Simulation summary

compound	symmetry	case	functional	bulk modulus [GPa]	experiment
Cu2ZnSiSe2S2	C2	-	DFT-r2SCAN	80	-
yavapaiite-type BaZr(PO₄)₂	-	-	r²SCAN+rVV10	61	-
serrabrancaite (MnPO₄·H₂O)	-	-	r²SCAN+U	71	-
AgZn₂AlS₄	I-42m	-	DFT-r2SCAN	75	-
Ca₃Pt₄Ge₄	Immm	-	DFT-r2SCAN	113	-
Sc₅Si₂Te₂	Cmce	NM calculation	DFT-r2SCAN	76	-
Na₂IrF₆	P-31m	-	DFT-r2SCAN	49	-
Na₂BaMg(PO₄)₂	P-3	-	DFT-r2SCAN	88	-
MgGa₂Te₄	I-4	-	r²SCAN+rVV10	32	-
ScI₂Br	C2/m	-	r²SCAN+rVV10	13	-
Al₄C₂SeS	R3m	-	DFT-r2SCAN	41	-
Al₂CTe	I-42d	-	r²SCAN+rVV10	98	-
Zr₂NbH₆	I4/mmm	-	DFT-r2SCAN	153	-
Mg₃NiO₄	Pm-3m	-	r²SCAN+U	175	-
chalcopyrite ZnGeSb2	I-42d	-	DFT-r2SCAN	53	-
chalcopyrite AgInSe₂	-	-	r²SCAN+rVV10	54	bulk modulus 42 GPa (chalcopyrite)